DFT results

[r2SCAN+U] CuMoO4 in P21/c, temperature: 300: four-phonon contribution to the total scattering rate of heat-carrying phonons at 300 K (BTE, r2SCAN+U) = 32.3 %, thermal-conductivity-weighted median phonon mean free path Λ50 at 300 K (Boltzmann transport, r2SCAN with Hubbard U) = 4.7 nm